* single Mo atom adsorbed on the pristine β-Si3N4(0001) surface: rev-vdW-DF2 (remark: the same calculation in r2SCAN+rVV10 missed its lab check on barriers; the surface is metastable, as it has a lower form) hopping barrier along the easiest diffusion direction 2.776 eV
* cubic indium(III) oxide, Cd_In, charge 0, spin 1/2, on the In site with 6 O at a mean 2.19 Å, about C2 symmetry, nucleus: O with 1 Cd at 2.14 Å and 3 In at 2.19 to 2.24 Å, with the most spin, mean of 2 alike: HSE06 ¹⁷O hyperfine coupling (A_xx + A_yy + A_zz)/3 -29.7 MHz, anisotropic part b of the ¹⁷O hyperfine interaction (A∥ = a_iso + 2b) -41.4 MHz, ¹⁷O quadrupolar coupling constant C_Q -5.18 MHz, EFG asymmetry parameter η 0.34, integrated spin magnetization in the atom's Voronoi volume 0.251 electrons, spin-up minus spin-down s occupation in the atom's PAW sphere 0.006 electrons